Calculated properties

When GaAs in F-43m (in shear on (111) along [-1-12], other stresses relaxed) is calculated with PBEsol, the shear stress (true) at 1.4% applied shear strain is 0.51 GPa, the shear stress (true) at 3.5% applied shear strain is 1.30 GPa, the shear stress (true) at 7% applied shear strain is 2.71 GPa, the shear stress (true) at 10.5% applied shear strain is 4.17 GPa, the shear stress (true) at 14% applied shear strain is 5.61 GPa and the shear stress (true) at 17.5% applied shear strain is 6.85 GPa.
We ran PBEsol on an ordered alloy formed by replacing 1 out of every 2 Al atoms with Y in AlN (aluminum nitride) in No. 186 (wurtzite, charge-neutral AlYN2 cell, space group P3m1, Y occupying entire (0001) planes, (10-10)[-12-10] shear with all other stress components relaxed) and found that its shear stress (true) at 17.5% applied shear strain is 5.14 GPa and its shear stress (true) at 21% applied shear strain is 4.65 GPa.
We ran r²SCAN on InP (indium phosphide) in No. 216 (relaxed shear on the (111) plane in the [11-2] direction at a fixed hydrostatic pressure of −2 GPa, stress and strain measured from equilibrium at that pressure) and found that its shear stress (true) at 21% applied shear strain is 3.89 GPa, its shear stress (true) at 24.5% applied shear strain is 4.24 GPa, its shear stress (true) at 28% applied shear strain is 4.54 GPa, its shear stress (true) at 31.5% applied shear strain is 4.80 GPa, its shear stress (true) at 35% applied shear strain is 5.01 GPa and its shear stress (true) at 38.5% applied shear strain is 5.15 GPa.
We ran RPBE on CoSi2 (cobalt disilicide) in No. 225 (fluorite structure, (001)[110] shear, other stress components relaxed) (remark: past the first instability in r2SCAN) and found that its shear stress (true) at 12.2% applied shear strain is 7.82 GPa, its shear stress (true) at 14% applied shear strain is 8.02 GPa, its shear stress (true) at 17.5% applied shear strain is 10.3 GPa, its shear stress (true) at 21% applied shear strain is 13.7 GPa, its shear stress (true) at 24.5% applied shear strain is 16.9 GPa and its shear stress (true) at 28% applied shear strain is 19.7 GPa.
When Ge (germanium) in No. 227 (under (110)[1-10] shear, all other stress components relaxed) is calculated with r²SCAN, the shear stress (true) at 1.4% applied shear strain is 0.56 GPa, the shear stress (true) at 3.5% applied shear strain is 1.42 GPa, the shear stress (true) at 7% applied shear strain is 2.81 GPa, the shear stress (true) at 10.5% applied shear strain is 4.07 GPa, the shear stress (true) at 14% applied shear strain is 5.15 GPa and the shear stress (true) at 17.5% applied shear strain is 5.96 GPa.
We ran r²SCAN on an ordered alloy formed by replacing 1 out of every 32 Si atoms with C in Si (silicon) in No. 227 (I-43m Si31C cell, zero net charge, (111)[11-2] shear deformation with all other strains free to relax) and found that its shear stress (true) at 21% applied shear strain is 8.17 GPa, its shear stress (true) at 24.5% applied shear strain is 8.66 GPa, its shear stress (true) at 28% applied shear strain is 9.14 GPa, its shear stress (true) at 31.5% applied shear strain is 9.24 GPa, its shear stress (true) at 35% applied shear strain is 9.14 GPa and its shear stress (true) at 38.5% applied shear strain is 9.24 GPa.